Computed values

Q: What does SevenNet-0 (machine-learned potential) give for In3Al2P4Sb (space group Imm2) (-0.8% uniaxial strain along [100])?
A: The lowest optical phonon at the zone centre (negative if imaginary) is 43.46 cm⁻¹.

Task: estimate the HSE12+SOC result for Pd2GeSi (space group Pmc21) (on the lattice of Ni2GeSi).
Answer: density of states within about 0.2 eV of the Fermi level 0.181 states/eV per atom

Task: estimate the DFT-PBEsol result for In6P3AsSb2 (space group P3m1, trigonal) (remark: without LO-TO splitting).
Answer: top optical phonon 310 cm⁻¹

Q: What does DFT (r2SCAN) give for FeCo2PdN (space group P4/mmm, tetragonal) (sheared by +3.38% between the [110] and [001] axes)?
A: The net moment is 1.33 μB per atom.

Task: estimate the hybrid DFT (HSE06) result for NiCu4 (space group I4/m) (+2.4% biaxial strain in the (001) plane, other dimensions held).
Answer: computed band gap 0.00 eV
Experimentally, unstrained Cu0.8Ni0.2 (alloy) has a band gap of 0 eV (metallic, no gap).

Q: What does SG4 give for Be2Zn2Te3S (space group Pm, monoclinic)?
A: The volume is 22.4 Å³ per atom.

Q: What does DFT (LDA) give for Sn6SiS4O4 (space group F-43m, cubic) (remark: doubtful: the gap is so narrow that the bands may be crossed or inverted)?
A: The computed band gap is 0.03 eV.

Q: What does DFT-PBEsol give for ordered Sn0.125Ge0.625Si0.25 (space group Cmm2, orthorhombic) ((001) biaxial strain, ε = +1.5%)?
A: The density of states within about 0.2 eV of the Fermi level is 0.037 states/eV per atom, the energy relative to the unstrained cell is 3.900 meV/atom and the mean in-plane stress, positive in tension is 1.737 GPa.

Q: What does PET-MAD-S 1.6 (machine-learned potential) give for ordered Si1.5Ge0.5C3 (space group Cm, monoclinic) ((100) biaxial strain, ε = -1.5%)?
A: The volume is 9.8 Å³ per atom.

Q: What does DFT (r2SCAN) give for CsAgSn2O3 (space group C2, monoclinic) (remark: without LO-TO splitting)?
A: The top optical phonon is 670 cm⁻¹.

Q: What does DFT (r2SCAN) give for Ta2CrRu (space group Fm-3m, cubic)?
A: The density of states within about 0.2 eV of the Fermi level is 0.250 states/eV per atom, the mean Fermi velocity is 4.845 10⁵ m/s, the shear modulus (Hill average) is 112.3 GPa, the Young's modulus (Hill average) is 294.4 GPa, the elastic constant C11 is 488.2 GPa and the elastic constant C12 is 145.3 GPa.

Q: What does hybrid DFT (HSE06) give for silver aluminum diselenide (AgAlSe2) (space group P3m1, trigonal)?
A: The computed smallest direct gap is 1.989 eV.
In experiments on AgAlSe2 (chalcopyrite, I-42d), the band gap is 2.55 eV.

Task: estimate the OFR2 result for HfNb2Mo3 (space group P4/mmm).
Answer: density of states within about 0.2 eV of the Fermi level 1.079 states/eV per atom

Q: What does PET-MAD-S 1.6 (machine-learned potential) give for LaYSeTe (space group R3m, rhombohedral)?
A: The elastic constant C44 is 45.44 GPa, the Poisson's ratio (Hill average) is 0.312, the longitudinal speed of sound in a polycrystal is 3.995 km/s, the transverse speed of sound in a polycrystal is 2.088 km/s and the elastic Debye temperature is 226.8 K.

Q: What does DFT (r2SCAN) give for CaLaNi2Si4 (space group Amm2)?
A: The lowest optical phonon at the zone centre (negative if imaginary) is 113.7 cm⁻¹.

Q: What does M05 give for Hg2AsI2 (space group P-1, triclinic) (under 2 GPa)?
A: The computed smallest direct gap is 3.011 eV.

Task: estimate the PET-MAD-S 1.6+D3(BJ) (machine-learned potential) result for InGa4Sb2P3 (space group Cm, monoclinic).
Answer: longitudinal speed of sound in a polycrystal 4.764 km/s, transverse speed of sound in a polycrystal 2.736 km/s and elastic Debye temperature 313.4 K

Task: estimate the DFT-PBEsol result for CaSn2Se3 (space group P-3m1, trigonal).
Answer: computed band gap 0.18 eV

Q: What does DFT (LDA) give for Nb3Mo5 (space group Cmmm)?
A: The density of states within about 0.2 eV of the Fermi level is 0.563 states/eV per atom.

Task: estimate the PET-OMAD-S (machine-learned potential) result for lanthanum sesquiselenide (La2Se3) (space group C2/m, monoclinic).
Answer: volume 34.0 Å³ per atom

Task: estimate the PET-MAD-S 1.6 (machine-learned potential) result for zincblende Si0.5Ge0.5 (space group F-43m, cubic) ((110) biaxial strain, ε = +1.2%).
Answer: volume 21.8 Å³ per atom

Q: What does hybrid DFT (HSE06) give for AgErS2 (space group R-3m, rhombohedral) (using the KErS2 cell parameters)?
A: The largest spin moment on one atom is 3.001 μB.

Task: estimate the r2SCAN+D4 result for cubic indium(III) nitride (+1.2% [111] uniaxial strain).
Answer: computed band gap 0.00 eV
In the lab, unstrained InN (zincblende, F-43m) shows a band gap of 0.61 eV (direct).

Task: estimate the RPA@r2SCAN result for MgPtIn (space group F-43m, cubic).
Answer: energy of formation -0.61 eV per atom